| crystal | system | theory | remark | result |
|---|---|---|---|---|
| methylated amorphous SiO2 (a model of SiOCH), with 2.8 Si-CH3 and 1.4 OH per nm² | reaction O-H* + Ru(tmm)(CO)3 → O-Ru(CO)3(tmm·H)* (Ru(tmm)(CO)3 = tricarbonyl(trimethylenemethane)ruthenium) at a full inhibitor layer of benzoic acid (bound by PhCOOH + OH* → C7H5O2* + H2O; 0.7 per nm²), 1.45 nm² cell, gas at 10 Pa | transition-state theory on HSE06-D3(BJ)//r²SCAN+rVV10 | not checked against measurements; one patch of a glass that a learned potential made; the product can fall back, so it assumes a further step that takes 1 s; the slab may have a lower form; with estimated vibrations | base-10 logarithm of the per-site net rate in s⁻¹ at 150 °C, assuming no competing reactions -20.0; base-10 logarithm of the per-site net rate in s⁻¹ at 250 °C, assuming no competing reactions -18.9; base-10 logarithm of the per-site net rate in s⁻¹ at 350 °C, assuming no competing reactions -18.0 |
| clean TiN(100) | reaction MoOCl4 → MoOCl3* + Cl* at a full inhibitor layer of pyridine (bound by pyridine → C5H4N* + ½ H2; 4.5 per nm²), less one molecule per cell,, lateral cell area 1.78 nm², under 10 Pa of gas | transition-state theory on optB88-vdW//r²SCAN+rVV10 | not checked against measurements; no saddle was found; the product can fall back, so it assumes a further step that takes 1 s; the products lie above the transition state; with estimated vibrations | base-10 logarithm of the per-site net rate in s⁻¹ at 250 °C, assuming no competing reactions -3.5; base-10 logarithm of the per-site net rate in s⁻¹ at 400 °C, assuming no competing reactions -2.7; base-10 logarithm of the per-site net rate in s⁻¹ at 550 °C, assuming no competing reactions -2.2 |
| bare W(110) | reaction MoOCl4 → MoOCl3* + Cl* at a full inhibitor layer of 3-hexyne (bound by hexyne → C6H9* + ½ H2; 3.4 per nm²), less one molecule per cell,, 1.48 nm² cell, gas at 10 Pa | transition-state theory on r²SCAN+rVV10 | not checked against measurements; from a constrained structure, not a true saddle; with estimated vibrations | base-10 logarithm of the per-site net rate in s⁻¹ at 250 °C, assuming no competing reactions 4.2; base-10 logarithm of the per-site net rate in s⁻¹ at 400 °C, assuming no competing reactions 4.1; base-10 logarithm of the per-site net rate in s⁻¹ at 550 °C, assuming no competing reactions 4.1 |
| amorphous Si$_{3}$N$_{4}$ surface with 4.3 NH$_{2}$ nm⁻² and 4.3 NH nm⁻² | reaction N-H* + Ru(PhEt)(Et-chd) → N-Ru(Et-chd)(PhEt·H)* (Ru(PhEt)(Et-chd) = (1-ethyl-1,4-cyclohexadiene)(ethylbenzene)ruthenium) at a full inhibitor layer of acetic acid (bound by AcOH + NH2* → C2H3O2* + NH3; 4.3 per nm²), lateral cell area 1.16 nm², under 10 Pa of gas | transition-state theory on ωB97M-V//r²SCAN+rVV10 | not checked against measurements; crowded by its periodic images; its edge-sharing tetrahedra may be unusually reactive; one patch of a glass that a learned potential made; the product can fall back, so it assumes a further step that takes 1 s; the slab has a lower form; with estimated vibrations | base-10 logarithm of the per-site net rate in s⁻¹ at 150 °C, assuming no competing reactions -40.0; base-10 logarithm of the per-site net rate in s⁻¹ at 250 °C, assuming no competing reactions -35.3; base-10 logarithm of the per-site net rate in s⁻¹ at 350 °C, assuming no competing reactions -32.2 |